| Compound | Space group | Case | Theory | Remark | Result |
|---|---|---|---|---|---|
| clean Cu(111) | - | C atom (bonded to H, O and C) of intact adsorbed benzaldehyde, 1.14 nm⁻² coverage | RPBE ΔSCF on r2SCAN+rVV10 geometries | not checked against measurements | core-level C 1s binding-energy shift (relative to C bonded to H, O and C in gaseous benzaldehyde, after adding the adsorbate-free surface's work function) -3.04 eV |
| OH-terminated amorphous SiO2 (4.1 OH nm⁻²) | - | C atom (in a molecule with no bond to the surface; bonded to 3 H and C) of intact adsorbed Si(nPr)Cl3, 0.69 nm⁻² coverage | PBEsol ΔSCF on r2SCAN+rVV10 geometries | not checked against measurements; one small patch, and a learned potential made the glass; the surface is metastable, as it has a lower form | core-level C 1s binding-energy shift (relative to C bonded to 3 H and C in gaseous Si(nPr)Cl3) -1.36 eV |
| clean W(110) | - | C atom (in C2H6Al; bonded to 3 H and Al) of reacted AlMe2Cl (split into C2H6Al (on W) and Cl (on W)), 0.88 nm⁻² coverage | PBEsol ΔSCF on r2SCAN+rVV10 geometries | not checked against measurements; other products may be lower | C 1s core-level shift with respect to C bound to 3 H and Al in gaseous dimethylaluminum chloride, after addition of the adsorbate-free surface work function -1.75 eV |
| 4H-SiC | P63mc | B on Si's site, 4H polytype, charge -1, on the Si site with 4 C at 1.89 to 1.90 Å, atom: C with 1 B at 1.78 Å and 3 Si at 1.88 Å, 1.8 Å from the defect | PBEsol ΔSCF on r2SCAN geometries | such values missed their lab check | C 1s core-level shift relative to the same site in the perfect crystal -0.62 eV; C 1s BE shift referenced to the mean over C sites in the pristine host -0.64 eV |